Simulation summary

Mn2Ga2S5 (P-3m1) / r2SCAN+rVV10 / hydrostatic pressure coefficient of the energy gap 49.0 meV/GPa / calculated hydrostatic deformation potential of the gap (dE_g/dlnV) -2.15 eV / calculated V(∂E_g^dir/∂V) -2.33 eV / logarithmic volume derivative of the magnetic moment 0.11 / incompressibility K 44.0 GPa
B₄O₁₂Sc₃Y (P-1) / r2SCAN meta-GGA / hydrostatic pressure coefficient of the energy gap 29.1 meV/GPa / calculated hydrostatic deformation potential of the gap (dE_g/dlnV) -4.71 eV / incompressibility K 162 GPa
AlF₅Sr (P2₁/c) / r2SCAN meta-GGA / hydrostatic pressure coefficient of the energy gap 88.8 meV/GPa / calculated hydrostatic deformation potential of the gap (dE_g/dlnV) -6.27 eV / calculated V(∂E_g^dir/∂V) -6.30 eV / incompressibility K 70.6 GPa
chalcopyrite BeN₂Sn / r2SCAN meta-GGA / hydrostatic pressure coefficient of the energy gap 17.5 meV/GPa / calculated hydrostatic deformation potential of the gap (dE_g/dlnV) -2.97 eV / calculated V(∂E_g^dir/∂V) -2.97 eV / incompressibility K 169 GPa
FeGa₃La₄O₁₂ (P-1) / r2SCAN+U / hydrostatic pressure coefficient of the energy gap -3.6 meV/GPa / calculated hydrostatic deformation potential of the gap (dE_g/dlnV) 0.67 eV / logarithmic volume derivative of the magnetic moment 0.03 / incompressibility K 184 GPa
half-Heusler NbIrGe (F-43m) / r2SCAN meta-GGA / hydrostatic pressure coefficient of the energy gap -3.4 meV/GPa / calculated hydrostatic deformation potential of the gap (dE_g/dlnV) 0.70 eV / calculated V(∂E_g^dir/∂V) 0.37 eV / incompressibility K 205 GPa
Ba₃O₉Sn₂Zr (P-3m1) / r2SCAN meta-GGA / hydrostatic pressure coefficient of the energy gap 77.8 meV/GPa / calculated hydrostatic deformation potential of the gap (dE_g/dlnV) -12.5 eV / calculated V(∂E_g^dir/∂V) -13.1 eV / incompressibility K 161 GPa
BaS₄Tm₂ (Pnma) / r2SCAN+rVV10 (remark: 4f levels left out) / hydrostatic pressure coefficient of the energy gap -38.6 meV/GPa / calculated hydrostatic deformation potential of the gap (dE_g/dlnV) 2.72 eV / calculated V(∂E_g^dir/∂V) 2.72 eV / incompressibility K 70.5 GPa
Ga₂MgSeTe₃ (P1) / r2SCAN+rVV10 / hydrostatic pressure coefficient of the energy gap -70.6 meV/GPa / calculated hydrostatic deformation potential of the gap (dE_g/dlnV) 2.35 eV / calculated V(∂E_g^dir/∂V) -2.75 eV / incompressibility K 33.3 GPa
Li2BaP2O7 (C2/c) / r2SCAN meta-GGA / hydrostatic pressure coefficient of the energy gap 99.3 meV/GPa / calculated hydrostatic deformation potential of the gap (dE_g/dlnV) -6.09 eV / calculated V(∂E_g^dir/∂V) -6.26 eV / incompressibility K 61.3 GPa
CuO₇Rb₄Si₂ (P-1) / r2SCAN meta-GGA / hydrostatic pressure coefficient of the energy gap 3.6 meV/GPa / calculated hydrostatic deformation potential of the gap (dE_g/dlnV) -0.13 eV / calculated V(∂E_g^dir/∂V) -0.26 eV / logarithmic volume derivative of the magnetic moment 0.05 / incompressibility K 35.9 GPa
half-Heusler TiPtSn (F-43m) / r2SCAN meta-GGA / hydrostatic pressure coefficient of the energy gap 6.7 meV/GPa / calculated hydrostatic deformation potential of the gap (dE_g/dlnV) -1.01 eV / calculated V(∂E_g^dir/∂V) -2.32 eV / incompressibility K 151 GPa